Compound, Space group, Case, Method, Remark, Result, observed
methyl-functionalized amorphous SiO2 (model of SiOCH) with 2.8 Si-CH3/nm² and 1.4 OH/nm², -, "(1-ethyl-1,4-cyclohexadiene)(ethylbenzene)ruthenium adsorbed on a full inhibitor layer of (dimethylamino)trimethylsilane (bound by SiMe3(NMe2) + H* → SiC3H9* + C2H7N; 0.7 per nm²), 1.45 nm² cell", transition-state theory on rev-vdW-DF2//r2SCAN+rVV10, not checked against measurements; crowded by its periodic images; one patch of a glass that a learned potential made; the slab may have a lower form; with estimated vibrations, Arrhenius activation energy of molecular desorption at 250 °C 0.65 eV; common logarithm of k_des in s⁻¹ for the molecularly adsorbed species leaving intact at 150 °C 11.4; common logarithm of k_des in s⁻¹ for the molecularly adsorbed species leaving intact at 250 °C 12.9, -
amorphous In-Ga-Zn oxide (In:Ga:Zn = 1:3:6), -, "O atom (bonded to 2 Ga and 2 Zn at 1.89 to 2.17 Å), defect-free, quenched sample 2", r2SCAN with semicore states, such values missed their lab check; a learned potential made the glass, ¹⁷O C_Q -2.51 MHz, -
amorphous indium-zinc oxide (2:1 In:Zn), -, "O vacancy (charge +1; the missing O was bonded to 3 In; nearest metals In at 1.8 Å, In at 2.3 Å, In at 3.4 Å, In at 3.6 Å and In at 3.7 Å)", HSE06 on r2SCAN geometries, not checked against measurements; a learned potential made the glass; it may ionize in a larger cell; this form is never the stable one in HSE06, "rms width of the whole ESR spectrum from In, Ga and H hyperfine coupling 401.8 mT; rms width of the whole ESR spectrum from In, Ga and H hyperfine coupling with the dominant nucleus omitted 76.2 mT; unpaired-spin participation ratio relative to the cell size (about 170 atoms) 0.042", -
inward transport of hydrogen atoms at the (111)-oriented platinum surface, -, "2.1 H atoms/nm², from its most stable site on the surface to that up to 2.15 Å deep, no tunneling", RPBE + harmonic transition-state theory on rescaled rev-vdW-DF2 geometries and vibrations, -, log10 k (k in s⁻¹) at 200 °C 4.8; log10 k (k in s⁻¹) at 300 °C 6.3; log10 k (k in s⁻¹) at 400 °C 7.4, -
HF2⁻-mediated Si–O bond scission in the SiO2 model cluster Si(OH)3-OSiH3 in water, -, "1 further explicit water, etchant at 1 mol/L, associative path", ωB97M-V/SMD//B3LYP-D4, "this method missed its lab check; with so few waters the separated reactants lie too high, so the etchant seems too reactive", ΔE_el(separated reactants → reactant complex) -56.2 kJ mol⁻¹; electronic energy of the first transition state (Si-F bond formation) relative to the separated reactants -25.6 kJ mol⁻¹; electronic energy of INT (adduct) relative to infinitely separated reactants -46.7 kJ mol⁻¹; electronic energy of the second transition state (Si–O bond breaking with hydrogen transfer) with respect to the isolated reactants -28.0 kJ mol⁻¹; ΔE_elec of the product complex vs. separated reactants -60.7 kJ mol⁻¹, -
wurtzite Al0.75Sc0.25N with La on 8.33% of the cation sites, -, "(0001) film at -2% biaxial strain, one quasi-random Al32Sc12La4N48 cell", r2SCAN+rVV10, -, "mean Z*_⊥(Al), perpendicular to c 2.63 e; mean c-axis Born effective charge of Al 2.74 e; mean Z*_⊥(La), perpendicular to c 3.82 e; mean c-axis Born effective charge of La 3.87 e; mean Z*_⊥(Sc), perpendicular to c 3.11 e; mean c-axis Born effective charge of Sc 3.27 e", -
hydrogen interstitial (H_i) in a-In-Ga-Zn-O with In:Ga:Zn = 1:2:1, -, 171-atom sample no. 2, HSE06 (relaxed in HSE06), "a learned potential made the glass; the activation energy is too high, to judge by measurements", "long-range migration barrier from the lowest-energy site, charge state +1 1.29 eV", -
"O vacancy next to 2 substitutional N on 2 neighboring O sites, near the interface of amorphous Al2O3 on amorphous InGa3Zn2O8", -, 0.3 Å into the amorphous InGa3Zn2O8 from interface 1, hybrid DFT (HSE06), one site in one model, "net spin moment of the cell at charge +1 1 μ_B; maximum on-site spin moment from Hirshfeld partitioning, on N, charge state +1 0.78 μ_B", -
Mo/Si-terminated tetragonal MoSi2(110) surface with an adsorbed CHC layer, -, 1.25 nm² cell, RPBE//rev-vdW-DF2, not checked against measurements, "mean formation energy per adsorbate at 0.8 per nm², against CH4(g) and H2(g) 3.32 eV; mean formation energy per adsorbate at 3.2 per nm², against CH4(g) and H2(g) 3.59 eV", -
gaseous VI2, -, name: vanadium diiodide, B2GP-PLYP-D3(BJ)//ωB97X-D3(BJ), not checked against measurements; spin-contaminated, adiabatic ionization potential 8.73 eV, -
"free-standing ZrO2 slab (parent phase: antipolar orthorhombic Pbca, orientation: (211), cation layers: 4)", -, "indexed on a 10.1 × 5.3 × 5.1 Å cell, bare", one-shot HSE06 on r2SCAN+rVV10 orbitals and geometries, not checked against measurements, "γ_surf (mean of both faces) 1.1 J/m²; relative energy ΔE referenced to monoclinic P21/c bulk 461.8 meV per cation; polymorph energy of the bulk from which the slab was cut, measured from the monoclinic (P21/c) bulk 54.5 meV per cation", -
clean amorphous InGaZnO4, -, "F atom (bonded to Ga and Zn of the surface) of reacted F2 (split into F (on Ga and Zn) and F (on Zn)), coverage 0.86 per nm²", PBEsol ΔSCF on r2SCAN+rVV10 geometries, "its lab check passed, but had no case like this; one small patch, and a learned potential made the glass; other products may be lower", "F 1s core-level binding energy (CLBE, from the surface's pre-adsorption vacuum level, aligned to one measured peak) 690.42 eV", -
In_3 adsorbed on the (2×2) O(hcp)/Ru(0001) surface at 0.25 ML O coverage, -, "lowest form found, unreacted with the surface", DFT-PBEsol, the same calculation in r2SCAN+rVV10 missed its lab check, "per-atom dissociation energy of the supported cluster into isolated adatoms 0.15 eV; adatom detachment energy (one atom, final state an isolated adatom) 0.24 eV; E_bind per atom, free-atom reference (positive = stable) 3.25 eV", -
L12 Cu3Au, -, -, DFT (r2SCAN), -, unit-cell edge length a 3.734 Å, a = 3.75 Å (L1_2)
HfSiO4, I41/amd, "Sb on Hf's site, in its lowest form at each charge", hybrid DFT (HSE06), not checked against measurements, "relaxation volume in charge state +1 with the Fermi level at the valence band maximum -4.7 Å^3; relaxation volume in charge state +1 with the Fermi level at the conduction band minimum -0.7 Å^3; dΔE_f/dε for (001) in-plane biaxial strain (positive in tension), q = +1, ε_F = 0 at the VBM 124 meV/%; strain sensitivity of the charged-state formation energy at the VBM, q = +1, uniaxial tensile stress along [100], signed per unit tensile strain 59 meV/%", -
Cu2O(100) with 5.6 bridging OH/nm² (model of native copper oxide), -, "reaction O-H* + Hf(NMe2)4 → O-Hf(NMe2)3* + HNMe2 (Hf(NMe2)4 = tetrakis(dimethylamido)hafnium) at a full inhibitor layer of butylphosphonic acid (bound by BuPO3H2 + OH* → PC4H10O3* + H2O; 5.6 per nm²), less one molecule per cell,, 1.43 nm² cell, gas at 10 Pa", transition-state theory on r2SCAN+rVV10, "not checked against measurements; a surface atom is drawn up, over an unknown barrier; from a constrained structure, not a true saddle; the final products' energy is unknown; the reference layer relaxed to a lower form; with estimated vibrations", "log10 of the site-normalised net rate (s⁻¹) at 150 °C, parallel reactions not considered -75.0; log10 of the site-normalised net rate (s⁻¹) at 250 °C, parallel reactions not considered -61.7; log10 of the site-normalised net rate (s⁻¹) at 350 °C, parallel reactions not considered -52.6", -